Simulation summary

## La2CdSi (Fm-3m)
PBEsol results
volume: 26 Å³/atom